When a freestanding sheet of InGaTe2 is calculated with GGA-PBEsol (remark: doubtful), the EA is 4.04 eV.
When Hf3Si3N8 (R3, No. 146) is calculated with GGA-PBEsol, the Debye temperature Θ_D from the average sound velocity is 467.7 K.
When a freestanding sheet of Ge2TeSe (ε = +2% along the shortest lattice translation, zero transverse strain) is calculated with RPBE (remark: doubtful), the ionization energy is 4.43 eV.
When Mg2TiGeO6 (R3, No. 146) is calculated with HSE, the calculated minimum direct band gap is 4.868 eV.
We ran PET-OMat-S (machine-learned potential) on Ba2Pt5Pd5 (Cmmm, No. 65) ((001) plane strained biaxially by -0.75%) and found that its energy relative to the unstrained structure is 1.269 meV atom⁻¹ and its average in-plane normal stress (+ tensile, − compressive) is -1.379 GPa.
When ScInN2 (R-3m) is calculated with GGA-PBE (remark: without LO-TO splitting), the highest optical phonon frequency at Γ is 564 cm-1.
When CdSn5O6 (Pmm2, No. 25) ((001) plane strained biaxially by -4.5%) is calculated with PBE+D3(BJ), the calculated band gap E_g is 0.00 eV.
We ran GGA-PBEsol on RbLaS2 (R-3m, No. 166) (+1.6% [0001] uniaxial strain) and found that its mean ε_trans is -0.353 %.
When GaB3PSb2As (Pm, No. 6) is calculated with PET-OMat-S (machine-learned potential), the enthalpy of formation is 0.23 eV/atom.
We ran GGA-PBE on SiGe (Cm, No. 8) ((001) plane strained biaxially by -1.6%) and found that its average volume per atom is 21.5 Å³/atom.
When Ag6Cu6Sn3Sb (Pmm2) (-3% biaxial strain in the (001) plane) is calculated with MACE-MPA-0 (machine-learned potential), the energy relative to the unstrained structure is 7.588 meV atom⁻¹ and the average in-plane normal stress (+ tensile, − compressive) is -2.317 GPa.
When MgCd2CoO4 (P3m1) is calculated with PBEsol+U (remark: not the ground state; doubtful), the density of electronic states g(E) within roughly 0.2 eV on either side of the Fermi level is 0.017 states/eV per atom.